Simulation summary

r2SCAN+rVV10 predicts that an unsupported (-101) nanosheet comprising 8 cationic layers of m-ZrO<sub>2</sub> (P21/c) (after adsorption of 4 H<sub>2</sub>O per 35 Å² on each of the two surfaces) (remark: not checked against measurements) has a surface stress f<sub>xx</sub> (x along the 5.23 Å cell edge, tensile > 0) of 0.71 N/m, a surface stress perpendicular to the 5.23 Å cell edge (tensile positive) of 1.54 N/m and a magnitude of the surface shear stress along the 5.23 Å cell edge of 0.00 N/m.